Calculated properties

LaY3O6 (R3), neutral Y vacancy (site 3 of 3), 70-atom cell by GGA-PBEsol -> net spin moment of the cell 3 μB, largest spin moment on one atom 0.422 μB
ScCs₂Cl₅ (P4/mmm, #123), Se substitutional on Cl (SeCl) (6-fold site), 1 in 20 by GGA-PBEsol -> net spin moment of the cell 1 μB, largest spin moment on one atom 0.312 μB
Pt₃CoZr₂Si₄ (P4̄m2, #115), neutral Zr vacancy (VZr), 40-atom cell by AM05 (remark: doubtful) -> net spin moment of the cell 0.001 μB
ZnCs₂P₂Se₆ (P1̄, #2), I substitutional on Se (ISe) (site 1 of 6), 1 in 24 by RS-DDH -> net spin moment of the cell 1 μB, largest spin moment on one atom 0.242 μB